Simulation summary

Si–N bond scission in Si(OH)3-NHBH2, a molecular model of SiBN, via acidic hydrolysis with H3O⁺ in water, 3 added explicit waters, c(etchant) = 1 mol/L, along the associative path by ωB97M-V/C-PCM//B3LYP-D4 (remark: this method missed its lab check; the change with temperature is unreliable; probably too high, as the hydronium must stay beside the bond; ωB97M-V's Si-N barriers are far below those from measured etch rates) -> log₁₀(k_TST/s⁻¹) per bond (80 °C, [etchant] = 1 M) -1.6, log₁₀(k_TST/s⁻¹) per bond (160 °C, [etchant] = 1 M) -0.5
the aqueous cleavage of the Si-Si bond of SiH2(OH)-Si(SiH3)2GeH3 (a cluster model of SiGe) by HF2⁻, 3 further explicit waters, etchant at 1 mol/L, associative path by r2SCAN-D4/SMD//B3LYP-D4 (remark: this method missed its lab check; the change with temperature is unreliable; rough, as its top isn't a saddle) -> log₁₀(k_TST/s⁻¹) per bond (80 °C, [etchant] = 1 M) -0.1
aqueous cleavage of the Si-H bond of Si(SiH3)3-H (a cluster model of silicon) by HF with H3O⁺, 3 extra explicit H2O, [preassociated etchant] = 1 M, direct route, no adduct by r2SCAN-D4/SMD//B3LYP-D4 (remark: this method missed its lab check; the change with temperature is unreliable) -> log10 of the per-bond transition state theory rate in s⁻¹ at 80 °C with 1 M preformed etchant complex -4.2
OH⁻-induced Si–Si cleavage of SiH(SiH3)(OH)-SiH3 in water (cluster model for Si), 3 added explicit waters, c(etchant) = 1 mol/L, along the associative path by r2SCAN-D4/SMD//B3LYP-D4 (remark: this method missed its lab check; the change with temperature is unreliable) -> log₁₀(k_TST/s⁻¹) per bond (80 °C, [etchant] = 1 M) 4.6
Si-N bond scission by aqueous H3PO4 in Si(OH)3-NHSiH3 (a model cluster for Si3N4), 3 added explicit waters, c(etchant) = 1 mol/L, along the associative path by r2SCAN-D4/SMD//B3LYP-D4 (remark: this method missed its lab check; the change with temperature is unreliable; ωB97M-V's Si-N barriers are far below those from measured etch rates) -> log₁₀(k_TST/s⁻¹) per bond (80 °C, [etchant] = 1 M) 6.0, log₁₀(k_TST/s⁻¹) per bond (160 °C, [etchant] = 1 M) 5.1
Ge–O bond cleavage in GeH2(GeH3)–OH (germanium cluster model) by H3PO4 in aqueous solution, 3 added explicit waters, c(etchant) = 1 mol/L, along the associative path by r2SCAN-D4/SMD//B3LYP-D4 (remark: this method missed its lab check; the change with temperature is unreliable) -> log₁₀(k_TST/s⁻¹) per bond (80 °C, [etchant] = 1 M) 4.8, log₁₀(k_TST/s⁻¹) per bond (160 °C, [etchant] = 1 M) 4.6
aqueous cleavage of the Si-O bond of Si(CH3)-O at a corner of the cage Si4O6, whose other corners bear H (a cluster model of a low-k organosilicate) by F⁻, 3 added explicit waters, c(etchant) = 1 mol/L, along the associative path by LC-ωPBE-D3(BJ)/SMD//B3LYP-D4 (remark: this method missed its lab check; the change with temperature is unreliable) -> log₁₀(k_TST/s⁻¹) per bond (80 °C, [etchant] = 1 M) 4.1
the aqueous cleavage of the Si-N bond of Si(OH)3-N(SiH3)2 (a cluster model of silicon nitride) by water, 3 further explicit waters, in pure water, associative path by ωB97M-V/C-PCM//B3LYP-D4 (remark: this method missed its lab check; the change with temperature is unreliable; ωB97M-V's Si-N barriers are far below those from measured etch rates) -> log10 of the Eyring rate constant per bond (s⁻¹) in pure water at 80 °C -4.7, log10 of the Eyring rate constant per bond (s⁻¹) in pure water at 160 °C -3.4
SiH2(SiH3)-SiH3 + HO2⁻ reaction in water (Si–Si bond oxidation, silicon cluster model), multistep oxidation in 1 M etchant with 3 extra explicit solvent waters by r2SCAN-D4/SMD//B3LYP-D4 (remark: this method missed its lab check; the change with temperature is unreliable) -> log₁₀(k_TST/s⁻¹) per bond (80 °C, [etchant] = 1 M) 7.4
wet-etch step in which aqueous HF2⁻ breaks the Ge-O bond of the GeO2 cluster model Ge(OH)3-OGeH3, 3 added explicit waters, c(etchant) = 1 mol/L, along the associative path by ωB97M-V/C-PCM//B3LYP-D4 (remark: this method missed its lab check; the change with temperature is unreliable) -> log₁₀(k_TST/s⁻¹) per bond (80 °C, [etchant] = 1 M) 6.0
the aqueous cleavage of the Si-P bond of SiH2(OH)-PH2 (a cluster model of phosphorus-doped silicon) by F⁻, 3 further explicit waters, etchant at 1 mol/L, associative path by DLPNO-CCSD(T)/CBS//B3LYP-D4 plus ωB97M-V/SMD solvation (remark: this method missed its lab check; the change with temperature is unreliable) -> log₁₀(k_TST/s⁻¹) per bond (80 °C, [etchant] = 1 M) 4.7
the aqueous oxidation of the Si-Si bond of Si(SiH3)F2-SiH3 (a cluster model of silicon) by H2O2 with F⁻, 3 further explicit waters, etchant at 1 mol/L, its parts already together, multistep oxidation by r2SCAN-D4/SMD//B3LYP-D4 (remark: this method missed its lab check; the change with temperature is unreliable) -> log10 of the per-bond transition state theory rate in s⁻¹ at 80 °C with 1 M preformed etchant complex 8.7
cleavage of the Si–C bond in Si(OH)3-CH(SiH3)2 (model cluster for SiC or SiCO) by aqueous HF2⁻, 3 added explicit waters, c(etchant) = 1 mol/L, along the associative path by r2SCAN-D4/SMD//B3LYP-D4 (remark: this method missed its lab check; the change with temperature is unreliable) -> log₁₀(k_TST/s⁻¹) per bond (80 °C, [etchant] = 1 M) -4.2
aqueous cleavage of the Si-O bond of Si(OH)2-O in the ring Si(OH)2O(SiH2O)4 (a cluster model of SiO2) by HF, 3 added explicit waters, c(etchant) = 1 mol/L, along the associative path by LC-ωPBE-D3(BJ)/SMD//B3LYP-D4 (remark: this method missed its lab check; the change with temperature is unreliable) -> log₁₀(k_TST/s⁻¹) per bond (80 °C, [etchant] = 1 M) 4.1
the aqueous cleavage of the Sn-O bond of Sn(OH)3-OSn(OH)2CH3 (a cluster model of a tin-oxo resist) by HCl, 3 further explicit waters, etchant at 1 mol/L, its parts already together, a path on which the metal first binds the new group by PBE0-D3(BJ)/SMD//B3LYP-D4 (remark: this method missed its lab check; the change with temperature is unreliable; the metal has fewer neighbors than in many solids, so may react far more easily than its film; the metal may hold too few waters; ωB97M-V's barriers on metals are below measured ones; forms with a further bridge, which can be much lower, were left out) -> log10 of the per-bond transition state theory rate in s⁻¹ at 80 °C with 1 M preformed etchant complex 8.9
aqueous cleavage of the Si-H bond of Si(OSiH3)(SiH3)(OH)-H (a cluster model of silicon with oxygen) by OH⁻, 3 added explicit waters, c(etchant) = 1 mol/L, along the associative path by LC-ωPBE-D3(BJ)/SMD//B3LYP-D4 (remark: this method missed its lab check; the change with temperature is unreliable) -> log₁₀(k_TST/s⁻¹) per bond (80 °C, [etchant] = 1 M) 5.6
OH⁻-induced rupture of the Si–F bond of Si(OH)F2-F in aqueous media, 3 added explicit waters, c(etchant) = 1 mol/L, along the associative path by LC-ωPBE-D3(BJ)/SMD//B3LYP-D4 (remark: this method missed its lab check; the change with temperature is unreliable) -> log₁₀(k_TST/s⁻¹) per bond (80 °C, [etchant] = 1 M) 5.7
the aqueous cleavage of the Si-Si bond of Si(SiH3)2(OH)-SiH3 (a cluster model of silicon) by HF2⁻, 6 further explicit waters, etchant at 1 mol/L, associative path by r2SCAN-D4/SMD//B3LYP-D4 (remark: this method missed its lab check; the change with temperature is unreliable) -> log₁₀(k_TST/s⁻¹) per bond (80 °C, [etchant] = 1 M) -1.4
acid hydrolysis reaction [B(OH)3–F]⁻(aq) + H3O⁺(aq) (B–F cleavage), 1 M etchant, +3 explicit H2O, dissociative route by DLPNO-CCSD(T)/CBS//B3LYP-D4 plus ωB97M-V/SMD solvation (remark: this method missed its lab check; the change with temperature is unreliable) -> log₁₀(k_TST/s⁻¹) per bond (80 °C, [etchant] = 1 M) 5.8, log₁₀(k_TST/s⁻¹) per bond (160 °C, [etchant] = 1 M) 5.9
aqueous Si–Si hydrolysis of the silicon model cluster SiH2(OH)–SiH2F, in neat water with 3 additional explicit waters, associative route by ωB97M-V/C-PCM//B3LYP-D4 (remark: this method missed its lab check; the change with temperature is unreliable) -> log10 of the Eyring rate constant per bond (s⁻¹) in pure water at 80 °C -4.6, log10 of the Eyring rate constant per bond (s⁻¹) in pure water at 160 °C -3.0
aqueous oxidation of the Si-C bond of SiF3-CH3 (a cluster model of a low-k organosilicate) by HO2⁻, multistep oxidation in 1 M etchant with 3 extra explicit solvent waters by LC-ωPBE-D3(BJ)/SMD//B3LYP-D4 (remark: this method missed its lab check; the change with temperature is unreliable; B3LYP-D4 and ωB97M-V disagree, so the saddle may be misplaced) -> log₁₀(k_TST/s⁻¹) per bond (80 °C, [etchant] = 1 M) -10.8
aqueous cleavage of the B-O bond of [B(OH)2F-OSiH3]⁻ (a cluster model of borosilicate glass) by water, 3 further explicit waters, in pure water, dissociative path by LC-ωPBE-D3(BJ)/SMD//B3LYP-D4 (remark: this method missed its lab check; the change with temperature is unreliable) -> log10 of the Eyring rate constant per bond (s⁻¹) in pure water at 80 °C 1.0, log10 of the Eyring rate constant per bond (s⁻¹) in pure water at 160 °C 1.7
aqueous-phase OH⁻ attack cleaving the Zr–N linkage of the Zr(OH)3-NH2 cluster representing an oxidized zirconium nitride surface, microsolvated by 3 additional H2O, c(etchant) = 1 mol/L, bond hydrolysis by DLPNO-CCSD(T)/CBS//B3LYP-D4 plus ωB97M-V/SMD solvation (remark: this method missed its lab check; the change with temperature is unreliable; the metal has fewer neighbors than in many solids, so may react far more easily than its film; the metal may hold too few waters; ωB97M-V's barriers on metals are below measured ones) -> log₁₀(k_TST/s⁻¹) per bond (80 °C, [etchant] = 1 M) 6.2
aqueous cleavage of the Si-O bond of Si(OSiH3)2(CH3)-OSiH3 (a cluster model of a low-k organosilicate) by water (helped by NH4⁺), 3 added explicit waters, c(etchant) = 1 mol/L, along the associative path by PBE0-D3(BJ)/SMD//B3LYP-D4 (remark: this method missed its lab check; the change with temperature is unreliable) -> log₁₀(k_TST/s⁻¹) per bond (80 °C, [etchant] = 1 M) -5.9